Compound & System & Functional & Remark & Bader charge of the reacting O atom at the transition state [e] & Bader charge of the reacting H atom at the transition state [e] & Bader charge of the reacting Si atom at the transition state [e] & Bader charge of the reacting Cl atom at the transition state [e] \\
\hline
a-SiO$_2$ in the dried state (surface concentration of free OH: 1.4/nm²) with Si sites that are strained and exposed & reaction O-H* + SiHCl3 → O-SiHCl2* + HCl, 1.45 nm² surface unit cell & r2SCAN+rVV10 & one patch of a glass that a learned potential made; the slab has a lower form & -1.57 & 0.64 & 2.98 & -0.71 \\